Compound	Symmetry	Case	Functional	Remark	Result
CrGeO4	I41md	neutral Ge-site vacancy, 36-atom cell	MS1	-	electronic DOS in a window of about ±0.4 eV centered on the Fermi energy 0.130 states/eV per atom; spin polarization around the Fermi energy 94.52 %; total spin magnetic moment of the cell 8 μ_B; largest atomic spin magnetic moment 2.162 μ_B
YPd4Zn8	C2/m	neutral Pd vacancy (site 2 of 2), 26-atom cell	DFT-PBEsol	-	electronic DOS in a window of about ±0.4 eV centered on the Fermi energy 0.467 states/eV per atom
Sr2Pt4NiSi3	P-4m2	-	hybrid DFT (HSE06)	-	electronic DOS in a window of about ±0.4 eV centered on the Fermi energy 0.476 states/eV per atom
RhAgP2O8	P-1	neutral P self-interstitial, 36-atom cell	DFT-PBEsol	-	electronic DOS in a window of about ±0.4 eV centered on the Fermi energy 0.366 states/eV per atom; total spin magnetic moment of the cell 0.000 μ_B; largest atomic spin magnetic moment 0.000 μ_B
LaNi3Zn2	P6/mmm	neutral Zn-on-La antisite defect, 36-atom cell	MS-B86bl	-	electronic DOS in a window of about ±0.4 eV centered on the Fermi energy 0.508 states/eV per atom
Ti6InBi	Pm-3	-	BEEF-vdW	-	electronic DOS in a window of about ±0.4 eV centered on the Fermi energy 1.539 states/eV per atom
Nb3WMo4	P4/mmm	Ta substituting for Mo (8-fold site), 12.5% Ta	r²SCAN+SOC	-	electronic DOS in a window of about ±0.4 eV centered on the Fermi energy 0.600 states/eV per atom
AsP3	R3m	Se-for-As substitution, 1 in 16	rVV10	-	electronic DOS in a window of about ±0.4 eV centered on the Fermi energy 0.219 states/eV per atom
AlB2	P-3m1	Re substituting for Al, 1 in 18	OFR2	-	electronic DOS in a window of about ±0.4 eV centered on the Fermi energy 0.136 states/eV per atom
MgV4AlC2	P-6m2	-	LAK	-	electronic DOS in a window of about ±0.4 eV centered on the Fermi energy 0.607 states/eV per atom
Mo5Ge3C	P63/mcm	neutral Ge-site vacancy, 36-atom cell	TM	-	electronic DOS in a window of about ±0.4 eV centered on the Fermi energy 0.784 states/eV per atom
Ca2MgZnBi4	C2	-	DFT-PBEsol	doubtful	electronic DOS in a window of about ±0.4 eV centered on the Fermi energy 0.189 states/eV per atom
Heusler Co2MnGa	-	As-for-Mn substitution, 25% As	SCAN+rVV10	-	electronic DOS in a window of about ±0.4 eV centered on the Fermi energy 0.553 states/eV per atom; spin polarization around the Fermi energy 17.43 %; total spin magnetic moment of the cell 16.45 μ_B; largest atomic spin magnetic moment 3.280 μ_B
HgCr2Se4	I41/amd	Au substituting for Hg, 1 in 4	DFT (r2SCAN)	-	electronic DOS in a window of about ±0.4 eV centered on the Fermi energy 0.213 states/eV per atom; spin polarization around the Fermi energy 47.94 %; total spin magnetic moment of the cell 23.19 μ_B; largest atomic spin magnetic moment 3.067 μ_B
TiTa5Al2C4	P-3m1	vanadium-for-Ta substitution (site 2 of 3), 1 in 20	DFT-PBEsol	-	electronic DOS in a window of about ±0.4 eV centered on the Fermi energy 0.269 states/eV per atom
PrNi4Cd	F-43m	In-for-Cd substitution, 1 in 4	BEEF-vdW	-	electronic DOS in a window of about ±0.4 eV centered on the Fermi energy 1.355 states/eV per atom; spin polarization around the Fermi energy 61.40 %; total spin magnetic moment of the cell 5.568 μ_B; largest atomic spin magnetic moment 1.840 μ_B
CsScUSe5	Cmcm	neutral Se-site vacancy (5-fold site), 32-atom cell	DFT-PBEsol	-	electronic DOS in a window of about ±0.4 eV centered on the Fermi energy 0.814 states/eV per atom; spin polarization around the Fermi energy 94.23 %; total spin magnetic moment of the cell 8 μ_B; largest atomic spin magnetic moment 1.869 μ_B
platinum (Pt)	P63/mmc	(10-11) face, 8.6 Å film	r²SCAN+SOC	-	electronic DOS in a window of about ±0.4 eV centered on the Fermi energy 1.239 states/eV per atom
Sn3Ge4	R-3m	Ga substituting for Ge (site 2 of 4), 1 in 24	hybrid DFT (HSE06)	-	electronic DOS in a window of about ±0.4 eV centered on the Fermi energy 0.109 states/eV per atom
TiNb2Ga4	I4/mmm	-	hybrid DFT (HSE06)	-	electronic DOS in a window of about ±0.4 eV centered on the Fermi energy 0.275 states/eV per atom
Ta3Pd7Au2	I4/mmm	neutral Ta-site vacancy (next to 12 Pd), 24-atom cell	r²SCAN+rVV10+SOC	-	electronic DOS in a window of about ±0.4 eV centered on the Fermi energy 0.512 states/eV per atom
HfFe6Ga6	Immm	neutral Hf-on-Ga antisite defect (site 1 of 3), 26-atom cell	hybrid DFT (HSE06)	-	electronic DOS in a window of about ±0.4 eV centered on the Fermi energy 0.306 states/eV per atom; spin polarization around the Fermi energy 2.77 %; total spin magnetic moment of the cell 30.07 μ_B; largest atomic spin magnetic moment 2.934 μ_B
SrAuAl6	P4/mmm	-	DFT-PBEsol	-	electronic DOS in a window of about ±0.4 eV centered on the Fermi energy 0.245 states/eV per atom
ZrAuInSn	Pmmm	-	DFT-PBEsol	-	electronic DOS in a window of about ±0.4 eV centered on the Fermi energy 0.417 states/eV per atom